Calculated properties

L21 TiCo2Al, W atom occupying a Ti lattice site, doped with 12.5% tungsten by LDA (VWN) → density of states N(E) averaged over approximately E_F ± 0.4 eV 0.741 states/eV per atom, spin polarization near E_F 17.83 %, cell spin magnetic moment 7.955 μ_B, highest spin magnetic moment among all atomic sites 0.557 μ_B
(100) BaZn2Sb2 surface (P4/nmm, tetragonal), d_slab = 7.6 Å by LDA → density of states N(E) averaged over approximately E_F ± 0.2 eV 0.469 states/eV per atom